At the mBEEF level, Ti at the Ca position in cubic antiperovskite Ca3GeO (substituted fraction x = 1/24) (remark: doubtful: it includes the strain energy of another functional's geometry) shows a ΔE_sub of 1.93 eV. At the DFT-PBEsol level, Ag at the Zr position in tetragonal zirconium monosulfide (space group P4/nmm, tetragonal) (substituted fraction x = 1/16) shows a ΔE_sub of 2.40 eV. At the vdW-DF3-opt2 level, tetragonal VRu2Zn (space group P4/mmm, tetragonal) shows an average DOS within approximately ±0.4 eV of the Fermi level of 0.713 states/eV per atom. According to MACE-MPA-0 (machine-learned potential), monoclinic Sc9Ni3PtAu5 (space group Cm, monoclinic) (near pair) has a binding energy E_b of the defect pair (negative for attraction) of 0.043 eV. At the DFT-PBEsol level, Pd6BBi2 (space group Fm-3m) shows a heat of formation of -0.26 eV atom⁻¹. According to DFT-r2SCAN, orthorhombic ordered Sn0.6Si0.3Ge0.1 (space group Imm2, orthorhombic) has a longitudinal wave speed c_L in a polycrystal of 4.502 km s⁻¹, a transverse wave speed c_T in a polycrystalline solid of 2.618 km s⁻¹ and a θ_D^el of 281.6 K. According to r²SCAN+D3(BJ)-ATM, the (110) surface of Sn5Te6 (space group C2/m) (18.6 Å film) has an average DOS within approximately ±0.2 eV of the Fermi level of 0.485 states/eV per atom. At the DFT-r2SCAN level, monoclinic BaCaCoN2 (space group C2/m, monoclinic) shows an average DOS within approximately ±0.4 eV of the Fermi level of 0.466 states/eV per atom, a DOS spin polarization near E_F of -42.05 % and a largest on-site spin moment of 1.338 Bohr magnetons. At the MS1 level, tetragonal HfTa4Sb4 (space group I4/m, tetragonal) shows an average DOS within approximately ±0.4 eV of the Fermi level of 0.464 states/eV per atom. According to DFT-r2SCAN, the (101) tetragonal CsCo2S2 surface (space group I4/mmm, tetragonal) (10.7 Å thick) has a specific surface energy of 0.49 J m-2. According to DFT-HSE06, IrGaAl4 (space group I41/amd) has a computed bandgap energy of 0.00 eV. At the OFR2 level, CsAuTeSe2 (space group C2/c) shows a conduction-band effective mass of 0.46 mₑ. At the DFT-r2SCAN level, a neutral Sn vacancy in PdSnSe3 (space group C2/m) (30-atom cell) shows a largest on-site spin moment of 0.478 Bohr magnetons. At the PET-OMat-S (machine-learned potential) level, trigonal Pd2CuAl3 (space group P-3m1, trigonal) shows a G_H of 37.32 GPa, a Young's modulus (Voigt–Reuss–Hill average) of 102.7 GPa, a C11 of 218.6 GPa, a C12 of 107.9 GPa, a C13 of 87.48 GPa and a C33 of 243.7 GPa. According to DFT-r2SCAN, a neutral Te vacancy (next to 1 Cd and 3 Zn) in Mg2CdZnTe4 (space group R3m) (32-atom cell, from the pure elements) has a defect formation energy of 3.04 eV. According to DFT-PBEsol, the (11-20) rhombohedral SrCaNCl surface (space group R3m, rhombohedral) (11.2 Å thick) has a valence band maximum below the vacuum level of 2.75 eV. According to DFT-r2SCAN, B substituting for C in Sc8C2N3 (space group C2/m) (1 in 4) (remark: doubtful: the average over energy may be far from the value at the Fermi level itself, and can even change the other way) has an average DOS within approximately ±0.4 eV of the Fermi level of 0.487 states/eV per atom. According to DFT-HSE06, the (010) monoclinic HgTl2SnI4 surface (space group C2/m, monoclinic) (11.6 Å thick) has a computed bandgap energy of 2.38 eV. According to r²SCAN+SOC, Ag at the Pt position in filled skutterudite ThPt4Ge12 (substituted fraction x = 1/8) has an average DOS within approximately ±0.4 eV of the Fermi level of 0.401 states/eV per atom. According to DFT-PBEsol, tetragonal HfPdCu (space group P4/nmm, tetragonal) has an average DOS within approximately ±0.4 eV of the Fermi level of 0.343 states/eV per atom. At the DFT-PBEsol level, a neutral Sn-on-Ge antisite defect (next to 5 S and 1 Se) in triclinic Sn8Ge2S9Se (space group P1, triclinic) (pure-element reservoirs, 40-atom supercell) shows a defect formation energy of -0.39 eV. At the DFT (LDA) level, the (11-20) rhombohedral Ca2NiCu surface (space group R3m, rhombohedral) (8.1 Å thick) shows an average DOS within approximately ±0.2 eV of the Fermi level of 0.729 states/eV per atom. At the r²SCAN+SOC level, Br substituting for Se in Pt3Bi2Se2 (space group I213) (1 in 8) (remark: doubtful: it includes the strain energy of another functional's geometry) shows a ΔE_sub of 0.64 eV. According to DFT-HSE06, a neutral Sn vacancy in Pd9AuSn2 (space group P4/mmm) (24-atom cell) has an average DOS within approximately ±0.4 eV of the Fermi level of 0.624 states/eV per atom. At the SG4 level, the (100) surface of AgCd2AlO4 (space group I-42m) (12.6 Å film) (remark: doubtful: it includes the strain energy of another functional's geometry) shows a specific surface energy of 1.14 J m-2. At the DFT-HSE06 level, C at the N position in tetragonal Ga4NAs2Sb (space group I-4, tetragonal) (substituted fraction x = 1/4) (remark: doubtful: it includes the strain energy of another functional's geometry) shows a ΔE_sub of 1.89 eV. According to DFT-HSE06, a (001) film of Pb2RuBiO6 (about 8 Å thick (on the ordered crystal's own axes), with Sr for the outermost Pb) has a computed bandgap energy of 1.76 eV. According to PET-OMAD-S (machine-learned potential), a neutral Sc-on-As antisite defect (site 2 of 2) in monoclinic Sc6As3SeS2 (space group C2/m, monoclinic) (pure-element reservoirs, 36-atom supercell) has a defect formation energy of 5.26 eV. At the PET-OMAD-S (machine-learned potential) level, the (100) surface of Ti5In2Sb (space group I4/mmm) (4.1 Å film) shows a specific surface energy of 1.39 J m-2. At the DFT-HSE06 level, orthorhombic distrontium cerate (space group Pbam, orthorhombic) shows a lattice parameter a of 6.097 angstrom, a unit-cell parameter b of 10.37 angstrom, a unit-cell parameter c of 3.593 angstrom, a density of 5.548 g cm⁻³, a mean nearest-neighbour distance of 2.302 angstrom and a smallest interatomic separation of 2.170 angstrom. At the DFT-HSE06 level, tetragonal Ta2WAl (space group P4/mmm, tetragonal) shows an atomic volume of 16.8 A^3/atom. According to DFT (LDA), orthorhombic Co2Pt (space group Pnma, orthorhombic) has a magnetization M of 1.25 μ_B/atom.